Simulation summary

In-Ga-Zn oxide (amorphous, 4:2:3 metal atomic ratio), O atom (bonded to 1 In and 2 Ga; 3.31 Å from the defect) at interstitial H (charge -1; as H on metal; nearest metals In at 1.9 Å, In at 1.9 Å, Ga at 2.8 Å, Ga at 2.9 Å and In at 3.2 Å); r2SCAN (remark: such values missed their lab check; a learned potential made the glass; usually not the lowest form at this charge); oxygen-17 quadrupolar coupling C_Q: 4.24 MHz; EFG tensor asymmetry: 0.42
InGaZnO4 quenched into the amorphous state at 270 K ps⁻¹, O atom (bonded to 1 In, 1 Ga and 2 Zn; 3.13 Å from the defect) at an O vacancy (charge +2; the missing O was bonded to 3 In and 1 Zn; nearest metals In at 1.8 Å, Zn at 2.2 Å, In at 2.4 Å, In at 2.6 Å and Zn at 3.3 Å); HSE06 on r²SCAN geometries (remark: such values missed their lab check; a learned potential made the glass; includes a lasting rearrangement of the glass); oxygen-17 quadrupolar coupling C_Q: -1.31 MHz
In-Ga-Zn oxide (amorphous, 2:1:1 metal atomic ratio), O atom (bonded to 2 In and 2 Zn; 2.63 Å from the defect) at an O vacancy holding one H (charge -1; as H on metal; the missing O was bonded to 3 In and 1 Zn; nearest metals In at 2.0 Å, In at 2.1 Å, Zn at 2.3 Å, In at 2.5 Å and Zn at 3.3 Å); HSE06 on r²SCAN geometries (remark: such values missed their lab check; a learned potential made the glass; it may ionize in a larger cell; metals trap two of the electrons, and in HSE06 such forms are almost never as stable as charge +1; includes a lasting rearrangement of the glass); oxygen-17 quadrupolar coupling C_Q: -1.64 MHz
In-Ga-Zn oxide (amorphous, 1:3:2 metal atomic ratio), O atom (bonded to 2 In and 1 Zn at 2.05 to 2.22 Å), melt-quench model no. 7, without defects; LAK on r²SCAN geometries (remark: such values missed their lab check; a learned potential made the glass); oxygen-17 quadrupolar coupling C_Q: 5.06 MHz
amorphous indium gallium oxide with an atomic In:Ga ratio of 3:1, O atom (bonded to 4 In at 2.13 to 2.40 Å), melt-quench model no. 3, without defects; r²SCAN with semicore states (remark: such values missed their lab check; a learned potential made the glass); oxygen-17 quadrupolar coupling C_Q: -1.91 MHz
In-Ga-Zn oxide (amorphous, 5:1:6 metal atomic ratio), O atom (bonded to 4 In; 3.45 Å from the defect) at interstitial H (charge +1; as a hydroxyl; nearest metals Zn at 2.6 Å, Ga at 2.7 Å, Zn at 2.8 Å, Zn at 2.8 Å and In at 2.9 Å); r2SCAN (remark: such values missed their lab check; a learned potential made the glass); oxygen-17 quadrupolar coupling C_Q: -1.53 MHz; EFG tensor asymmetry: 0.77
In-Ga-Zn oxide (amorphous, 4:1:1 metal atomic ratio), O atom (bonded to 1 In and 2 Ga; 3.38 Å from the defect) at interstitial H (charge -1; as a hydroxyl; nearest metals In at 2.6 Å, In at 2.6 Å, Zn at 2.7 Å, In at 2.8 Å and In at 2.8 Å); HSE06 on r²SCAN geometries (remark: such values missed their lab check; a learned potential made the glass; metals trap two of the electrons, and in HSE06 such forms are almost never as stable as charge +1); oxygen-17 quadrupolar coupling C_Q: 5.33 MHz
In-Ga-Zn oxide (amorphous, 2:1:2 metal atomic ratio), O atom (bonded to 1 In and 2 Zn; 3.11 Å from the defect) at an O vacancy holding one H (charge +1; as H on metal; the missing O was bonded to 3 In; nearest metals In at 2.1 Å, In at 2.1 Å, In at 2.6 Å, In at 3.3 Å and Zn at 3.5 Å); HSE06 on r²SCAN geometries (remark: such values missed their lab check; a learned potential made the glass); oxygen-17 quadrupolar coupling C_Q: 5.14 MHz